Calculated properties

Q: What does harmonic transition-state theory on optB88-vdW//rev-vdW-DF2 give for the surface reaction Ru(cyclo[C(CH2CH2)CHCHCHCHCH])(chd)(ads) → Ru(chd)(ads) + cyclo[C(CH2CH2)CHCHCHCHCH](ads) on Ru(10-15) (chd: 1,3-cyclohexadiene) (remark: the same calculation in rev-vdW-DF2 missed its lab check on barriers; a bond is so stretched that an adsorbate may be little more than its pieces; no saddle, and the path may rise further)?
A: The log10 of the forward rate constant in s⁻¹ (200 °C) is 12.4, the log10 of the forward rate constant in s⁻¹ (300 °C) is 12.3 and the log10 of the forward rate constant in s⁻¹ (400 °C) is 12.3.